Simulation summary

We ran HSE06 at r²SCAN's lattice on N-site C next to Al-site Ca (CN–CaAl) in AlN (charge +4, C1 symmetry) and found that its bond length r(C–N) in the defect centre is 1.164 Å.
When S-site C next to S-site N (CS–NS) in 2H-MoS2 in #194 (2H polytype, at the measured lattice, charge -1, C3v symmetry) is calculated with r²SCAN, the bond length r(C–N) in the defect centre is 1.569 Å and the net spin magnetic moment is 0 μB.